Crystal; Space group; Theory; ΔH_f [eV atom⁻¹]
MgHg2Zn2Se5; I-4m2; PET-MAD-S 1.6 (machine-learned potential); -0.7
AgZnVS3O; P1; r²SCAN; -1.0
Tl2CdSnTe4; I-42m; PET-OMAD-S (machine-learned potential); -0.1
MgWRh2; P4/mmm; PBEsol; -0.3